Simulation summary

Mg2Pt3Pd8 in No. 2, neutral vacancy on the Pd sublattice (next to 2 Mg, 8 Pd and 2 Pt), 26-atom supercell, referenced to the pure elements
functional: r²SCAN+SOC
remark: doubtful: it includes the strain energy of another functional's geometry
defect formation enthalpy ΔHf: 1.20 eV

ordered InAs0.4Sb0.6 in No. 12, neutral vacancy on the In sublattice (site 3 of 3), 30-atom supercell, referenced to the pure elements
functional: optPBE-vdW
remark: doubtful: it includes the strain energy of another functional's geometry
defect formation enthalpy ΔHf: 0.30 eV

SnSi5C2Ge4 in P1, neutral Ge vacancy (site 2 of 4), 24-atom cell, from the pure elements
functional: HSE
remark: doubtful: it includes the strain energy of another functional's geometry
defect formation enthalpy ΔHf: -0.85 eV

CaTaNO2 in No. 140, neutral Ca-on-Ta antisite, 40-atom supercell, referenced to the pure elements
functional: PET-OMAD-S (machine-learned potential)
defect formation enthalpy ΔHf: 6.41 eV

SrMg2Au4Al in No. 166, neutral vacancy on the Mg sublattice, 32-atom supercell, referenced to the pure elements
functional: r²SCAN
defect formation enthalpy ΔHf: 1.29 eV

Ca3Cu2Mn2Sb4 in No. 164, neutral vacancy on the Sb sublattice (3-fold site), 33-atom supercell, referenced to the pure elements
functional: HSE
remark: doubtful: it includes the strain energy of another functional's geometry
defect formation enthalpy ΔHf: 3.72 eV

Rh9Co2Zn in P4/mmm, neutral O interstitial, 48-atom cell, from the pure elements
functional: optPBE-vdW
remark: doubtful: it includes the strain energy of another functional's geometry
defect formation enthalpy ΔHf: 0.92 eV

Zr4SnC2Se in No. 187, neutral Se-on-C antisite, 32-atom supercell, referenced to the pure elements
functional: GGA-PBEsol
defect formation enthalpy ΔHf: 1.14 eV

ScNbRuRh in No. 216, neutral Sc-on-Ru antisite, 32-atom supercell, referenced to the pure elements
functional: r²SCAN+SOC
defect formation enthalpy ΔHf: 1.85 eV

RuPtNi2Si8 in No. 2, neutral Ni-on-Si antisite (next to 3 Ni, 1 Ru and 6 Si), 36-atom supercell, referenced to the pure elements
functional: HSE
remark: doubtful: it includes the strain energy of another functional's geometry
defect formation enthalpy ΔHf: -0.02 eV

Zr3NbGa2C2 in No. 156, neutral vacancy on the C sublattice (next to 6 Zr), 32-atom supercell, referenced to the pure elements
functional: r²SCAN
defect formation enthalpy ΔHf: 3.27 eV

Mg3Y3PtCuAl in No. 143, neutral Al-on-Mg antisite, 27-atom supercell, referenced to the pure elements
functional: GGA-PBEsol
defect formation enthalpy ΔHf: -0.67 eV

Ti6CoS2 in No. 157, neutral vacancy on the Ti sublattice (11-fold site), 27-atom supercell, referenced to the pure elements
functional: HSE
remark: doubtful: it includes the strain energy of another functional's geometry
defect formation enthalpy ΔHf: 2.16 eV

B4P2AsSb in P-4m2, neutral P vacancy, 32-atom cell, from the pure elements
functional: r²SCAN+D4
remark: doubtful: it includes the strain energy of another functional's geometry
defect formation enthalpy ΔHf: 5.12 eV

MgCu5Ga2 in No. 123, neutral vacancy on the Cu sublattice (14-fold site), 32-atom supercell, referenced to the pure elements
functional: HSE
remark: doubtful: it includes the strain energy of another functional's geometry
defect formation enthalpy ΔHf: 0.46 eV

SrRhAuGa2 in P4/nmm, neutral Ga-on-Sr antisite, 30-atom cell, from the pure elements
functional: r²SCAN
defect formation enthalpy ΔHf: 2.78 eV